tetragonal Zr<sub>2</sub>PbO<sub>2</sub> (I4/mmm), (1 0 2)-oriented surface by DFT-r2SCAN → surface energy 1.02 J/m2
chalcopyrite AlAgTe<sub>2</sub>, (1 0 2)-oriented surface by DFT-r2SCAN → surface energy 0.37 J/m2
L21 GaTiFe<sub>2</sub>, (3 1 1)-oriented surface by DFT-r2SCAN → surface energy 1.84 J/m2
hexagonal BiSc<sub>2</sub>Te (P6<sub>3</sub>/mmc), (11-28)-oriented surface by DFT-r2SCAN → surface energy 0.75 J/m2
Ag2Al2Te3S (C2), (11-1) surface by r2SCAN+rVV10 → surface energy 0.46 J/m2
triclinic Al<sub>5</sub>Ni<sub>3</sub>Be<sub>4</sub>O<sub>16</sub> (P-1), (1 -1 2)-oriented surface by DFT-r2SCAN → surface energy 1.62 J/m2
Ta3Ni4Sn4 (I-42m), (213) surface, no spin by DFT-r2SCAN → surface energy 1.89 J/m2
triclinic SbBr<sub>2</sub>Cl<sub>9</sub> (P-1), (-1 1 1)-oriented surface by r2SCAN+rVV10 → surface energy 0.10 J/m2
BaHgSnTe4 (Fdd2), (110) surface by r2SCAN+rVV10 (remark: perhaps lowered by a distortion) → surface energy 0.41 J/m2
orthorhombic ZnGeSb<sub>2</sub> (Pna2<sub>1</sub>), (0 0 1)-oriented surface by r2SCAN+rVV10 → surface energy 0.69 J/m2
Fe5BeB2 (I4/mcm), (111) surface by DFT-r2SCAN → surface energy 2.97 J/m2
monoclinic LiAlSe2O8(001) slab (C2, #5) by DFT-r2SCAN → surface energy 0.36 J/m2
cubic Co<sub>3</sub>Fe<sub>5</sub> (Im-3m), (2 1 1)-oriented surface by DFT-r2SCAN → surface energy 2.91 J/m2
monoclinic AlScAg<sub>2</sub>O<sub>4</sub> (P2/m), (1 1 -1)-oriented surface by DFT-r2SCAN → surface energy 0.78 J/m2
monoclinic Fe<sub>2</sub>V<sub>2</sub>C<sub>3</sub> (C2/m), (1 1 2)-oriented surface by DFT-r2SCAN → surface energy 1.40 J/m2
trigonal Gd<sub>2</sub>La<sub>6</sub>O<sub>11</sub> (P-3m1), (0001)-oriented surface by DFT-r2SCAN → surface energy 0.68 J/m2